Calculated properties

## amorphous B49Mg27Si24 oxynitride with 20% N
r²SCAN with HSE06's shift results
remark: a learned potential made the glass
computed Tauc gap: 5.83 eV
refractive index at 633 nm: 1.600

## amorphous Ge31Se60Te9
r²SCAN with HSE06's shift results
remark: a learned potential made the glass; this method failed a lab check: Tauc gap, between like materials
computed Tauc gap: 1.41 eV

## a-Zr0.4La0.38Ba0.15Ge0.07O1.66
r²SCAN with HSE06's shift results
remark: a learned potential made the glass
computed Tauc gap: 5.27 eV
refractive index at 633 nm: 2.017

## a-Zr0.54Al0.21Nb0.16Si0.09O1.975
r²SCAN with HSE06's shift results
remark: a learned potential made the glass
computed Tauc gap: 4.54 eV
refractive index at 633 nm: 2.066

## a-As0.24Te0.55Se0.21
r²SCAN with HSE06's shift results
remark: a learned potential made the glass; this method failed a lab check: Tauc gap, between like materials
computed Tauc gap: 0.786 eV

## a-Hf0.92Sc0.08O1.96
r²SCAN with HSE06's shift results
remark: a learned potential made the glass
computed Tauc gap: 5.36 eV
refractive index at 633 nm: 2.120

## a-SiCaOxNy (Si:Ca = 56:44, O:N = 82:18)
r²SCAN with HSE06's shift results
remark: a learned potential made the glass
computed Tauc gap: 5.75 eV
refractive index at 633 nm: 1.712

## a-Ag0.06Sb0.17Te0.2Se0.57
r²SCAN with HSE06's shift results
remark: a learned potential made the glass; this method failed a lab check: Tauc gap, between like materials
computed Tauc gap: 0.753 eV

## a-Hf0.49Sc0.35La0.16O1.745
r²SCAN with HSE06's shift results
remark: a learned potential made the glass
computed Tauc gap: 5.40 eV
refractive index at 633 nm: 2.082

## a-AlLaZrOxNy (Al:La:Zr = 74:19:7, O:N = 62:38)
r²SCAN with HSE06's shift results
remark: a learned potential made the glass
computed Tauc gap: 4.17 eV
refractive index at 633 nm: 2.008

## amorphous Al50Si50 oxynitride with 30% N
r²SCAN with HSE06's shift results
remark: a learned potential made the glass
computed Tauc gap: 5.31 eV
refractive index at 633 nm: 1.736

## a-Sn0.63Ga0.27W0.1O1.965
r²SCAN with HSE06's shift results
remark: a learned potential made the glass
computed Tauc gap: 3.00 eV
refractive index at 633 nm: 2.026

## a-Ta0.75La0.25O2.25
r²SCAN with HSE06's shift results
remark: a learned potential made the glass
computed Tauc gap: 4.75 eV
refractive index at 633 nm: 2.109

## a-Hf0.72Ti0.28O2
r²SCAN with HSE06's shift results
remark: a learned potential made the glass
computed Tauc gap: 4.21 eV
refractive index at 633 nm: 2.191

## a-Ga0.22Ge0.17Si0.29Te0.32
r²SCAN with HSE06's shift results
remark: a learned potential made the glass; this method failed a lab check: Tauc gap, between like materials
computed Tauc gap: 0.733 eV

## a-Hf0.53Nb0.33Ti0.14O2.165
r²SCAN with HSE06's shift results
remark: a learned potential made the glass
computed Tauc gap: 4.21 eV
refractive index at 633 nm: 2.179